First-principles data

When an O atom (bonded to 1 In and 2 Ga; to 2 In and 2 Ga without the defect; 3.96 Å from the defect) at interstitial H (charge -1; as H on metal; nearest metals Zn at 1.7 Å, Ga at 1.8 Å, Zn at 2.2 Å, Ga at 2.9 Å and Ga at 3.1 Å) in a-InGaZnO4 (low density, 5.53 g/cc) is calculated with LAK on r2SCAN geometries (remark: such values missed their lab check; a learned potential made the glass; usually not the lowest form at this charge), the ¹⁷O NMR quadrupolar coupling parameter C_Q is 4.27 MHz.